amorphous InGaZnO4 with a low mass density of 5.53 g cm⁻³, O atom (bonded to 1 In, 1 Ga and 1 Zn at 1.79 to 2.08 Å), melt-quench model no. 6, without defects / r²SCAN (remark: such values missed their lab check; a learned potential made the glass) / quadrupole coupling C_Q of ¹⁷O: 5.24 MHz / field-gradient asymmetry η: 0.47